| Compound | Symmetry | System | Method | Total magnetic moment per atom [μ_B/atom] | experimental value |
|---|---|---|---|---|---|
| CoFe | Cmmm | (010) surface, 4.0 Å film | RPBE | 2.28 | - |
| fcc Co | - | - | DFT-r2SCAN | 1.83 | saturation moment per atom 1.7 μB (close-packed cubic) |
| Cu2Sb-type MnAlGe | - | - | DFT (LDA) | 0.55 | saturation moment per atom 0.567 μB (Cu2Sb type, spontaneous moment) |
| Heusler MnCo$_2$Si | Fm$\bar{3}$m, #225 | (110) surface, 3.9-Å-thick slab | DFT-PBEsol | 1.12 | - |
| FeCoB$_2$ | - | (010) thin film, roughly 8 angstroms thick, using the ordered phase's crystallographic axes, outermost iron atoms replaced by manganese | DFT-PBEsol | 0.47 | - |
| CdCr$_2$S$_4$ thiospinel | - | - | BLYP | 0.86 | saturation moment per atom 0.843 μB (spinel) |
| MoB2 | - | (11-20) film, about 11 Å thick, with Cr for the outermost Mo | DFT-PBEsol | 0.18 | - |
| K2MoCl6 | Fm-3m | - | DFT-PBEsol | 0.22 | - |